First-principles data

[transition-state theory on r2SCAN+rVV10 (no better than guessing on published processes)] Cu2O(100) with 5.6 bridging OH per nm² (a model of copper's native oxide) versus amorphous SiO2 with 4.1 OH per nm², initial uptake of bis(2,4-dimethylpentadienyl)ruthenium with no inhibitor, precursor at 10 Pa (remark: this method missed its lab check on sticking probabilities; first steps on ideal surfaces, not a film's selectivity; one patch of a glass that a learned potential made; the slab has a lower form; this approach missed its lab check on selectivity; uptake on SiO2 is rough; uptake on oxidised Cu may be too low): log10 of the uptake rate on oxidised Cu over that on SiO2 (150 °C) = 3.0, log10 of the uptake rate on oxidised Cu over that on SiO2 (250 °C) = 1.6, log10 of the uptake rate on oxidised Cu over that on SiO2 (350 °C) = 1.3